Simulation summary

With PBEsol, we obtain for ordered Hf0.5Zr0.5O2 (space group P-4m2) a static permittivity of 55.3. In experiments on Hf0.5Zr0.5O2 (alloy, mixed orthorhombic/tetragonal), the static permittivity is 36 (298 K, 10 nm ALD film, oxygen-rich (10 s ozone dose), 1 kHz, zero bias, small-signal capacitance). With MACE-MPA-0 (machine-learned potential), we obtain for NbVCSi (space group R3m) an energy of formation of -0.47 eV/atom. Calculations on Ag2CrNiO4 (space group C2/c) with PBE+U yield a net moment of 0.50 μB/atom. With HSE06@PBE, we obtain for antiperovskite Na3OCl (fixed Na3OBr cell) a calculated smallest direct gap of 3.415 eV. Calculations on Sr2NiSn2O7 (space group P-421m) with PBE+U yield a net moment of 0.00 μB/atom. With r2SCAN, we obtain for LaBiLu2O6 (space group P-3m1) an energy of formation of -3.09 eV/atom. Calculations on TiMn6Al3As3 (space group P-6m2) with LDA yield a density of states within about 0.4 eV of the Fermi level of 0.807 states/eV per atom, a spin polarisation near the Fermi level of 16.35 % and a largest spin moment on one atom of 1.886 μB. With LDA, we obtain for TaSi (space group P63/mmc) (P = 1.5 GPa) a volume of 19.8 Å³/atom. Calculations on TiCoIrAl (space group P4mm) with PBE yield an energy of formation of -0.73 eV/atom. With r2SCAN, we obtain for LuOs3B2 (space group P6/mmm) (under biaxial strain of +1.6% in the (10-10) plane) a density of states within about 0.2 eV of the Fermi level of 0.528 states/eV per atom, an energy relative to the unstrained cell of 9.091 meV/atom and a mean in-plane stress, positive in tension of 6.693 GPa. With PBE, we obtain for Zn5HgSe2Te4 (space group P3m1) a volume of 28.7 Å³/atom. Calculations on TmFe6Au3Al (space group R-3c) with PBE yield a volume of 16.8 Å³/atom.